Calculations on HfNbRu2 (Fm-3m) with DFT (PBE) yield a compression modulus of 214 GPa.

Calculations on LaSeI (R-3m) with DFT (r2SCAN) yield a clamped-ion permittivity ε_∞ computed with the r2SCAN functional of 4.85.